r2SCAN gives trigonal PbTe₂ (P3m1) a ΔHf of -0.27 eV/atom.